DFT results

Compound; System; Method; Shortest W-Al distance from the solute [Å]; Shortest W-Rh distance from the solute [Å]; Hirshfeld magnetic moment of the W solute [μB]; Voronoi volume of the W solute [Å³]
W substituting for Rh at the Σ3 (111)[1-10] symmetric tilt grain boundary in RhAl with the CsCl structure; most stable site, solute coverage of 1 atom per 0.61 nm²; r²SCAN; 2.72; 3.12; 0.00; 16.4